Simulation summary

Task: estimate the HSE06 result for V₂TiHfGe₂ [I4mm, #107].
Answer: density of states within about 0.4 eV of the Fermi energy 0.415 states/eV per atom